| compound | space group | case | method | remark | defect formation energy [eV] |
|---|---|---|---|---|---|
| LaYNb$_2$O$_8$ | C2, no. 5 | neutral antisite lanthanum on the niobium sublattice (site 1 of 2), 24-atom cell, from the pure elements | WC | doubtful: it includes the strain energy of another functional's geometry | 4.07 |
| Sr$_{11}$In$_3$Al$_4$ | Fm-3m, no. 225 | neutral antisite indium on the strontium sublattice (6-fold site), 36-atom cell, from the pure elements | DFT-PBEsol | - | 0.66 |
| Pb$_6$Zn$_2$S$_3$Se$_5$ | Pm, no. 6 | neutral antisite lead on the sulfur sublattice (next to 3 Pb), 32-atom cell, from the pure elements | DFT (r2SCAN) | - | 3.25 |
| Ba$_2$LaCu$_2$TaO$_8$ | P4/mmm, no. 123 | neutral barium monovacancy, 28-atom cell, from the pure elements | PET-OMat-S (machine-learned potential) | - | 7.14 |
| Sn2GeSi5 | Amm2 | neutral Sn-on-Ge antisite, 32-atom cell, from the pure elements | DFT (r2SCAN) | - | 0.55 |
| GeSn$_3$Si$_2$N$_8$ | C2, no. 5 | neutral antisite silicon on the tin sublattice (site 2 of 2), 28-atom cell, from the pure elements | LAK | doubtful: it includes the strain energy of another functional's geometry | -3.37 |
| In2AlP2Sb | P-3m1 | neutral Al vacancy, 24-atom cell, from the pure elements | DFT (r2SCAN) | - | 1.92 |
| Al$_3$N$_2$P | Imm2, no. 44 | neutral nitrogen monovacancy, 30-atom cell, from the pure elements | PET-OMat-S (machine-learned potential) | - | 4.25 |
| Cs$_2$O | R-3m, no. 166 | neutral cesium monovacancy, 36-atom cell, O-rich | SevenNet-0 (machine-learned potential) | - | 0.18 |
| ordered Sn$_{0.6}$Si$_{0.4}$ | Cm, no. 8 | neutral tin monovacancy (site 3 of 6), 30-atom cell, Si-rich | DFT (r2SCAN) | - | 2.24 |
| SnSi$_2$C$_3$ | Imm2, no. 44 | neutral carbon monovacancy (4-fold site), 30-atom cell, from the pure elements | MS2 | doubtful: it includes the strain energy of another functional's geometry | 2.02 |
| YSc$_2$N$_3$ | C2/m, no. 12 | neutral scandium self-interstitial, 24-atom cell, from the pure elements | PET-OMat-S (machine-learned potential) | - | 6.56 |
| SiGe | P3m1 | neutral H interstitial, 32-atom cell, Ge-rich | MACE-MPA-0 (machine-learned potential) | - | 1.01 |
| LiCdGa$_2$ | P2/m, no. 10 | neutral antisite gallium on the cadmium sublattice (site 2 of 2), 24-atom cell, from the pure elements | MACE-MPA-0 (machine-learned potential) | - | -0.02 |
| HAl5O8 | P63mc | neutral O vacancy (site 4 of 4), 28-atom cell, from the pure elements | DFT-PBE | - | 6.65 |
| MoSeTe | P-6m2, no. 187 | neutral antisite molybdenum on the tellurium sublattice, 24-atom cell, from the pure elements | rev-vdW-DF2 | - | 3.86 |
| W$_2$S$_2$SeTe | P3m1, no. 156 | neutral antisite selenium on the tellurium sublattice, 24-atom cell, from the pure elements | optB88-vdW | doubtful: it includes the strain energy of another functional's geometry | -1.28 |
| CrNb$_3$S$_6$ | P6$_3$22, no. 182 | neutral antisite chromium on the niobium sublattice (site 2 of 2), 40-atom cell, from the pure elements | AM05 | doubtful: it includes the strain energy of another functional's geometry | 2.11 |
| spinel Sc$_2$MnSe$_4$ | - | neutral manganese monovacancy, 28-atom cell, from the pure elements | AM05 | doubtful: it includes the strain energy of another functional's geometry | 1.38 |
| In$_4$GaP$_3$As$_2$ | Cm, no. 8 | neutral antisite phosphorus on the indium sublattice (site 1 of 4), 30-atom cell, from the pure elements | DFT-PBEsol | - | 1.77 |
| CuInSe2 | P-4m2 | neutral Cu interstitial, 32-atom cell, from the pure elements | DFT-PBEsol | - | 1.63 |
| Ge$_4$SnSiN$_8$ | P1, no. 1 | neutral nitrogen monovacancy (site 2 of 8), 28-atom cell, from the pure elements | SevenNet-l3i5+D3(BJ) (machine-learned potential) | - | 2.12 |
| NbW$_2$GeSi$_5$ | Cm, no. 8 | neutral antisite germanium on the tungsten sublattice (next to 2 Ge and 8 Si), 27-atom cell, from the pure elements | TPSS | doubtful: it includes the strain energy of another functional's geometry | 4.23 |
| SrMg$_2$Sb$_2$ | P-3m1, no. 164 | neutral strontium monovacancy, 30-atom cell, from the pure elements | DFT-PBE | doubtful | 3.98 |
| Na$_2$Te | Fm-3m, no. 225 | neutral sodium monovacancy, 24-atom cell, Te-rich | MACE-MPA-0 (machine-learned potential) | - | 0.19 |
| In4GaSb5 | I-4 | neutral In vacancy, 30-atom cell, from the pure elements | DFT-PBE | - | 2.42 |
| GeC | P-6m2, no. 187 | neutral germanium self-interstitial, 36-atom cell, Ge-rich | DFT-PBEsol | - | 6.84 |
| Sn2GeSi7 | Imm2 | neutral Si vacancy (site 3 of 7), 30-atom cell, from the pure elements | PET-MAD-S 1.6 (machine-learned potential) | - | 1.66 |
| CaZn$_2$AsSb | P3m1, no. 156 | neutral antimony monovacancy, 30-atom cell, from the pure elements | DFT (r2SCAN) | doubtful: it includes the strain energy of another functional's geometry | 2.23 |
| LiFeP | P4/nmm, no. 129 | neutral phosphorus monovacancy, 24-atom cell, from the pure elements | PET-OMat-S (machine-learned potential) | - | 3.95 |
| wurtzite CdS | P6$_3$mc, no. 186 | neutral sulfur self-interstitial, under -1.6% of biaxial strain in the (0001) plane, 36-atom cell, Cd-rich | DFT-PBE | - | 2.96 |
| TiCrC2 | R-3m | neutral Ti-on-Cr antisite, 28-atom cell, from the pure elements | rSCAN | doubtful: it includes the strain energy of another functional's geometry | -2.08 |